Computed values

formula & system & functional & remark & energy to remove a neutral Cl atom to infinity without relaxation [eV] \\
\hline
slab of Si(100)-(2×1) with each dimer atom capped by one H and 0.8 caps per nm² subsequently exchanged for Cl & recoil ejection of Cl from the surface, kick along the outward normal to the Cl atom, which has 1 Cl-Si bond to the surface and is outermost, 1.18 nm² cell at 0 K & RPBE on r²SCAN geometries & the same calculation in r2SCAN missed its lab check on differences between elements' cohesive energies & 3.92 \\